1. grain-boundary diffusion of H in the Σ9 (221)[1-10] symmetric tilt boundary of bcc Mo: r2SCAN (remark: this method missed its lab check) interstitial H E_m ∥ [1-10] 0.51 eV, interstitial H E_m ∥ [11-4] 0.72 eV
2. grain-boundary diffusion of H in the Σ9 (114)[1-10] symmetric tilt boundary of bcc W: PBEsol (remark: the same calculation in r2SCAN missed its lab check) interstitial H E_m ∥ [1-10] 0.28 eV, interstitial H E_m ∥ [22-1] 1.16 eV